DFT results

Calculations on Ge2Sb2S5 (#164) with G0W0 from r2SCAN (with r2SCAN's spin-orbit coupling added) yield a calculated lowest direct energy gap at the G0W0 level including spin–orbit interaction of 0.76 eV and a calculated energy difference between the lowest direct and fundamental quasiparticle gaps (G₀W₀ including spin–orbit coupling) of 0.00 eV.